First-principles data

| crystal | system | method | remark | mean ICOHP per Cl–Mg bond, added Cl with 3 Mg neighbours [eV] | average Cl–Mg ICOBI of added Cl atoms coordinated to 3 Mg |
|---|---|---|---|---|---|
| OH-terminated MgO(111) (initial bridging hydroxyl density 13.1 nm⁻²) with 13.1 OH/nm² exchanged for Cl | 0.92 nm² cell | r2SCAN+rVV10 | a rebuilt layer, which a real surface needn't reach; from a provisional projection | -1.18 | 0.15 |